Simulation summary

Q: What does RPBE on rescaled r²SCAN geometries give for a freestanding 0.67-nm-thick (010)-oriented thin film of NiSi in Pnma (4 atomic layers, with 3.5 F atoms/nm² adsorbed in an ordered layer on the top face)?
A: The Fermi-level DOS normalized per conductor atom is 0.397 states/(eV atom).

Task: estimate the rev-vdW-DF2//r²SCAN+rVV10 result for HfCl4 adsorbed on a full inhibitor layer of butylamine (bound by BuNH2 + OH* → C4H10N* + H2O; 4.2 per nm²) on a-HfO2 with an OH site density of 6.7 sites/nm² (1.19 nm² cell) (remark: not checked against measurements; it binds more strongly between the inhibitors; one patch of a glass that a learned potential made).
Answer: non-dissociative adsorption energy (negative if bound) -0.48 eV